In2AlScO6 (#146); PBEsol; bulk elastic modulus: 184 GPa
CrTiN2(110) (#123), 6.2 Å film; PBEsol; work function Φ: 3.47 eV